DFT results

crystal	symmetry	method	mean distance from the O site to its first shell of neighbours [Å]
Ba₂Ca₂GeO₈Si	Pm	HSE06	1.696
Ag2HgSiOTe3	Cm	HSE06	1.576
Au₂OP₂Se₃	Cm	r²SCAN+D3(BJ)	1.536